DFT results

Within DFT-PBEsol, a (001) film of Rh (about 9 Å thick, with Ru for the outermost Rh) is found to have a density of states N(E) averaged over approximately EF ± 0.2 eV of 1.494 states/eV per atom.
Ir2CoNi in I-4m2 was studied in HSEsol, where its density of states N(E) averaged over approximately EF ± 0.2 eV equals 0.689 states/eV per atom and its average vF equals 4.682 10⁵ m/s.
Within DFT-PBEsol, NbWSi₂C₄(112̄0) in P3m1, #156 (thickness t = 7.8 Å) is found to have a density of states N(E) averaged over approximately EF ± 0.2 eV of 0.244 states/eV per atom.
Within r2SCAN+D3(BJ), a 2D sheet of Pt₃TaTeSe₇ in Pm, #6 (number of layers: 1) is found to have a density of states N(E) averaged over approximately EF ± 0.2 eV of 0.370 states/eV per atom.
La₅AgZn₄(110) in P4/mmm, #123 (thickness t = 10.5 Å) was studied in DFT-HSE06 (remark: doubtful: the cells may differ in a second way, such as a distortion that only some of them made, so their differences needn't come from the stated change), where its density of states N(E) averaged over approximately EF ± 0.2 eV equals 0.713 states/eV per atom.
The (101̄0) surface of hafnium(III) nitride (HfN) in P6₃/mmc, #194 (thickness t = 10.8 Å) was studied in DFT-r2SCAN, where its density of states N(E) averaged over approximately EF ± 0.2 eV equals 0.358 states/eV per atom.
Within DFT-PBEsol, the (11-20) surface of SrLaPt2P2 in P-3m1 (6.2 Å film) is found to have a density of states N(E) averaged over approximately EF ± 0.2 eV of 0.855 states/eV per atom.
The (11-20) surface of Zr2GaN in R3m (4.8 Å film) was studied in DFT-HSE06, where its density of states N(E) averaged over approximately EF ± 0.2 eV equals 0.458 states/eV per atom.
Within HSE12s, Ti₂NiAl₃(101̄0) in P6₃/mmc, #194 (thickness t = 13.2 Å) is found to have a density of states N(E) averaged over approximately EF ± 0.2 eV of 0.314 states/eV per atom, a spin polarization P close to the Fermi level of -12.70 % and a largest atomic spin magnetic moment of 1.214 μ_B.
Within HSE12, Ti₄VPd₃(110) in P4/mmm, #123 (thickness t = 8.1 Å) is found to have a density of states N(E) averaged over approximately EF ± 0.2 eV of 0.541 states/eV per atom.
The (10-10) surface of ScTiNi in P-62m (3.6 Å film) was studied in PBEsol+SOC, where its density of states N(E) averaged over approximately EF ± 0.2 eV equals 1.299 states/eV per atom, its largest atomic spin magnetic moment equals 0.635 μ_B and its highest atom-resolved orbital moment mL in absolute value equals 0.016 μ_B.
The (10-10) surface of LaPdHg in P-62m (20.0 Å film) was studied in DFT-r2SCAN, where its density of states N(E) averaged over approximately EF ± 0.2 eV equals 0.732 states/eV per atom.
BaPt₃(101̄0) in R3̄m, #166 (thickness t = 6.6 Å) was studied in DFT-PBEsol, where its density of states N(E) averaged over approximately EF ± 0.2 eV equals 0.703 states/eV per atom.
A (112̄0) surface slab of Ti₆GaN (approximately 12 Å thick, indexed in the unit cell of the ordered structure) was studied in optB88-vdW, where its density of states N(E) averaged over approximately EF ± 0.2 eV equals 1.225 states/eV per atom.
Within DFT-PBEsol, Fe₃N₂(001) in Pnma, #62 (thickness t = 22.0 Å) is found to have a density of states N(E) averaged over approximately EF ± 0.2 eV of 0.799 states/eV per atom, a spin polarization P close to the Fermi level of -27.50 % and a largest atomic spin magnetic moment of 2.050 μ_B.
Within DFT-HSE06, a (0001) surface slab of CoNi₃Cu₂ (roughly 12 angstroms thick) (remark: doubtful: the run may have ended in a false, metastable or unconverged electronic or spin state) is found to have a density of states N(E) averaged over approximately EF ± 0.2 eV of 0.280 states/eV per atom, a spin polarization P close to the Fermi level of 4.18 % and a largest atomic spin magnetic moment of 2.229 μ_B.
LaCoAl(010) in P2₁/c, #14 (thickness t = 8.8 Å) was studied in r2SCAN+rVV10, where its density of states N(E) averaged over approximately EF ± 0.2 eV equals 0.666 states/eV per atom.
Within MS1, YSc₈(110) in I4/mmm, #139 (thickness t = 20.7 Å) is found to have a density of states N(E) averaged over approximately EF ± 0.2 eV of 2.097 states/eV per atom.
Within r2SCAN+SOC, GaBi₂(110) in I4/mmm, #139 (thickness t = 13.2 Å) is found to have a density of states N(E) averaged over approximately EF ± 0.2 eV of 0.410 states/eV per atom.
IrGa₂O₆(100) in Pnnm, #58 (thickness t = 9.0 Å) was studied in DFT-r2SCAN, where its density of states N(E) averaged over approximately EF ± 0.2 eV equals 0.525 states/eV per atom.
Within DFT-PBEsol, Pt4NiAu in P4/mmm is found to have a density of states N(E) averaged over approximately EF ± 0.2 eV of 1.267 states/eV per atom, a Voigt–Reuss–Hill shear modulus of 67.77 GPa, a Hill Young's modulus EH of 186.6 GPa, a c11 of 384.3 GPa, a c12 of 174.6 GPa and a c13 of 216.8 GPa.
Within DFT-PBEsol, V₄Ni₂P₃(010) in Amm2, #38 (thickness t = 5.2 Å) is found to have a density of states N(E) averaged over approximately EF ± 0.2 eV of 0.897 states/eV per atom, a spin polarization P close to the Fermi level of 28.05 % and a largest atomic spin magnetic moment of 0.755 μ_B.
Within vdW-DF-C09, the (001) surface of elemental iron (Fe) in Fm3̄m, #225 (thickness t = 6.8 Å) is found to have a density of states N(E) averaged over approximately EF ± 0.2 eV of 1.012 states/eV per atom and a spin polarization P close to the Fermi level of -30.55 %.
YPd₂Sn₂(100) in P4/nmm, #129 (thickness t = 6.6 Å) was studied in DFT-HSE06, where its density of states N(E) averaged over approximately EF ± 0.2 eV equals 0.484 states/eV per atom.
Within WC, Ca₂Mg₃Au₂Ga in Cm, #8 is found to have a density of states N(E) averaged over approximately EF ± 0.2 eV of 0.487 states/eV per atom.
Within DFT-HSE06, Ta₄GaAlC₂(112̄0) in P6̄m2, #187 (thickness t = 4.6 Å) is found to have a density of states N(E) averaged over approximately EF ± 0.2 eV of 0.236 states/eV per atom.
Within DFT-HSE06, Pt₅Cu₂Ga(100) in Pbam, #55 (thickness t = 13.4 Å) is found to have a density of states N(E) averaged over approximately EF ± 0.2 eV of 0.427 states/eV per atom.
Within r2SCAN+D3(BJ), Ti₆Sn₂O in Fm3̄m, #225 is found to have a density of states N(E) averaged over approximately EF ± 0.2 eV of 1.206 states/eV per atom.
V₈Ir in I4/mmm, #139 was studied in optPBE-vdW, where its density of states N(E) averaged over approximately EF ± 0.2 eV equals 1.121 states/eV per atom.
Within DFT-PBEsol, Nb₂CrRu in P4/mmm, #123 is found to have a density of states N(E) averaged over approximately EF ± 0.2 eV of 0.464 states/eV per atom, an average vF of 3.722 10⁵ m/s, a Voigt–Reuss–Hill shear modulus of 89.62 GPa, a Hill Young's modulus EH of 239.6 GPa, a c11 of 426.3 GPa and a c12 of 150.5 GPa.
CrMo₃C₂N₂(112̄0) in P3m1, #156 (thickness t = 4.2 Å) was studied in DFT-PBEsol, where its density of states N(E) averaged over approximately EF ± 0.2 eV equals 0.699 states/eV per atom.
Within DFT-PBEsol, Ti₂Mo(001) in I4/mmm, #139 (thickness t = 9.4 Å) is found to have a density of states N(E) averaged over approximately EF ± 0.2 eV of 1.433 states/eV per atom.